α-cristobalite SiO2(101) slab with single (Q3) silanols at a coverage of 4.9 nm⁻², surface O atom (bonded to H and Si, and to Ga of the adsorbate; donating an H bond to O; level with the adsorbate-free surface's top heavy atom) beside intact adsorbed GaEt3, coverage 0.61 per nm² by PBEsol ΔSCF on r2SCAN+rVV10 geometries (remark: its lab check passed, but had no case like this) → core-level O 1s binding energy (from the vacuum level of the adsorbate-free surface, calibrated to one measured line) 538.65 eV, core-level O 1s binding-energy shift (relative to the substrate's own line) 0.71 eV
monoclinic zirconium(IV) oxide, missing zirconium atom (VZr), net spin 0 μB at charge -2 and 1 μB at charge -3, in a metastable form at charge -2 by DD-r2SCAN (remark: one charge is never the lowest (negative U)) → mass-weighted displacement ΔQ between the charge states (-2/-3) 5.47 amu^½ Å, largest displacement of an atom between the charge states (-2/-3) 0.96 Å
reaction Co(CO)3(NO)(g) + 6 SiH2Cl2(g) → CoSi2(s) + 4 SiHCl3(g) + 3 CO(g) + 4 H2(g) + NO(g) by optB88-vdW//rev-vdW-DF2 (remark: this method missed its lab check, putting depositions too far uphill) → electronic reaction energy 2.18 eV, reaction free energy with each gas at 1 bar (200 °C) -0.83 eV, reaction free energy with each gas at 1 bar (300 °C) -1.38 eV, reaction free energy with each gas at 1 bar (400 °C) -1.93 eV
tetragonal P42/nmc HfO2 with Zr substituting 25% of the cations, stress-free, one quasi-random Hf24Zr8O64 cell by DFT (PBEsol) (remark: the same calculation in r2SCAN+rVV10 missed its lab check; functionals disagree widely) → mean static permittivity (at fixed strain) 72.9, lowest principal static permittivity (at fixed strain) 18.4, middle principal static permittivity (at fixed strain) 97.5, highest principal static permittivity (at fixed strain) 102.7
copper (Cu) [Fm-3m], surface step with line direction [001] on the (110) plane, unreconstructed, one layer high, from the vicinal (650) surface with terraces 13.9 Å wide by RPBE on rescaled PBEsol geometries (remark: rough, as it depends on the slab's thickness; such dipoles came out smaller than the few measured ones) → step dipole moment per period (positive if it lowers the work function) 0.006 D
the aqueous cleavage of the Ti-O bond of Ti(OH)3-OTi(OH)3 (a cluster model of TiO2) by NH3, 3 further explicit waters, etchant at 1 mol/L, a path on which the metal first binds the new group by LC-ωPBE-D3(BJ)/SMD//B3LYP-D4 (remark: this method missed its lab check; includes the metal's uptake of water; the metal may hold too few waters; forms with a further bridge, which can be much lower, were left out) → Gibbs energy of the product complex relative to the separated reactants (25 °C) 36.3 kJ/mol
gas-phase reaction GaPhCl2 → GaCl2 + Ph by a collision-limit estimate on ωB97M(2)//PBE0-D3(BJ) (remark: not checked against measurements) → log10 of an upper bound on the high-pressure rate constant in s⁻¹ (200 °C) -21.0, log10 of an upper bound on the high-pressure rate constant in s⁻¹ (300 °C) -13.9, log10 of an upper bound on the high-pressure rate constant in s⁻¹ (400 °C) -8.9
bond scission in a free Mo(CO)(NO) molecule to form Mo(NO) and CO by CCSD(T)//ωB97X-D3(BJ) (remark: not checked against measurements; some of this molecule's thresholds have a large triples correction; a ground state's spin is unsure; spin-contaminated) → bond dissociation energy at 0 K 1.24 eV
Hf0.5Zr0.5O2 (Pca2₁) doped with Ti at 6.25% of the cation sublattice, (001) film at 0% biaxial strain, one quasi-random Hf15Zr15Ti2O64 cell, uniform polarization reversal with the polar and spacer layers swapping roles by r2SCAN+rVV10 (remark: this method missed its lab check; real films switch at far lower fields) → intrinsic coercive field from the path's steepest slope (forward) 13.5 MV/cm, intrinsic coercive field from the path's steepest slope (backward) 13.1 MV/cm
amorphous InGaZnO4, O atom (bonded to 2 In, 1 Ga and 1 Zn at 1.93 to 2.27 Å) (the higher in coupling of 2 such), defect-free, quenched sample 6 by r2SCAN with semicore states (remark: such values missed their lab check; a learned potential made the glass) → quadrupole coupling C_Q of ¹⁷O 1.91 MHz
a-Al2O3 with an OH site density of 7.2 sites/nm², reaction [C2H5O]* + Mo(PhEt)2 → [C2H5O]Mo(PhEt)* + PhEt (Mo(PhEt)2 = bis(ethylbenzene)molybdenum) at a full inhibitor layer of ethanol (bound by EtOH + OH* → C2H5O* + H2O; 5.4 per nm²), 1.11 nm² cell by HSE06-D3(BJ)//r2SCAN+rVV10 (remark: not checked against measurements; one patch of a glass that a learned potential made; the separated products may be too high; the slab has a lower form) → reaction energy (from the separated reactants to the separated products) 2.11 eV
cubic calcium difluoride, oxygen-for-fluorine substitution (OF) by DFT (r2SCAN) → distance from the O atom to its nearest neighbour, Ca (charge -1) 2.24 Å, displacement of the O atom from the lattice site (charge -1) 0.00 Å
gaseous WO2(NMe2)2, name: bis(dimethylamido)dioxotungsten by PBE0-D3(BJ)//ωB97X-D3(BJ) (remark: not checked against measurements) → vertical ionization energy 8.15 eV, adiabatic ionization energy 8.02 eV, adiabatic electron affinity 0.46 eV, anion vertical detachment energy 1.56 eV
fluorinated monoclinic HfO2(-111), with 18.3 F per nm², C atom (in CH3; bonded to 3 H, and to Hf of the surface) of reacted InMe3 (split into C2H6In (on F) and CH3 (on Hf)), coverage 0.76 per nm² by r2SCAN+rVV10 (remark: the surface is metastable, as it has a lower form; other products may be lower) → shortest bond length C-H 1.09 Å, longest bond length C-H 1.10 Å, bond length C-Hf (to the surface) 2.19 Å, height above the adsorbate-free surface's top heavy atom 1.8 Å
anosovite-type tritantalum pentanitride, copper-for-tantalum substitution (CuTa), on the 8f site with 6 N neighbours at a mean 2.09 Å by r2SCAN with HSE06 band edges (remark: a charge may not be stable; this method missed its lab check) → lowest stable charge -4 e
W-site Si at the symmetric tilt grain boundary with (103) boundary plane and [010] tilt axis in C11b WSi2, most stable site, one antisite atom per 1.00 nm² by DFT (r2SCAN) → shortest Si-Si distance from the antisite atom 2.51 Å, shortest Si-W distance from the antisite atom 2.84 Å, Bader charge of the Si antisite atom -0.04 e, Voronoi volume of the Si antisite atom 14.2 Å³